Formula & Space group & System & Theory & Remark & Result \\
\hline
bare monoclinic HfO2(-111) & - & ordered monolayer of the thiol C8H18S (R-SH → RS* + H*, R = octyl, H* on a surface anion), 4.58 molecules per nm², 2 per cell & rev-vdW-DF2 & this kind of calculation missed its lab check; such changes were mostly too negative; protons moved, so the layer isn't quite the equation's product & surface-dipole contribution to the work function change on coating (vacuum-level step, no band bending) -0.72 eV \\
In4Pd2Y5 & Pbam & r2SCAN-optimized geometry with lattice parameters c < a < b & DFT-r2SCAN & - & ⟨v_F⟩ 3.91 ×10⁵ m/s \\
low-density amorphous InGaZnO4 (4.75 g/cm³) & - & O atom (bonded to 1 In, 1 Ga and 1 Zn; 3.80 Å from the defect) at interstitial H (charge -1; as a hydroxyl; nearest metals Ga at 2.4 Å, In at 2.5 Å, In at 2.6 Å, In at 2.8 Å and Ga at 3.0 Å) & DFT-r2SCAN & not checked against measurements; a learned potential made the glass; it may ionize in a larger cell; metals trap two of the electrons, and in HSE06 such forms are almost never as stable as charge +1; without the cell's charged background, about 0.2 eV higher per unit of positive charge; with the core hole its sign may differ & initial-state O 1s core-level binding energy shift relative to the O average in the defect-free film -0.96 eV; initial-state ΔBE(O 1s) vs. the same atom without the defect -0.92 eV \\
amorphous mixed oxide of indium, gallium and zinc in the atomic proportions 10:1:1 & - & In atom (bonded to 6 O; to 5 O without the defect; 3.88 Å from the defect) at an O vacancy (charge 0; the missing O was bonded to 3 In; nearest metals In at 1.9 Å, In at 2.0 Å, In at 2.3 Å, In at 3.5 Å and In at 3.8 Å) & LAK on r2SCAN geometries & such values missed their lab check, which had only other elements; a learned potential made the glass; it may ionize in a larger cell & ¹¹⁵In NMR quadrupolar coupling parameter C_Q -125 MHz \\